With r2SCAN meta-GGA, we obtain for a LiHf₂Ta₃P₆(101̄2) slab [#193] a work function of 4.08 eV. Calculations on a Lu₂Sc₄SiS₅(0 1 0) slab [#63] with r2SCAN meta-GGA yield a work function of 3.30 eV.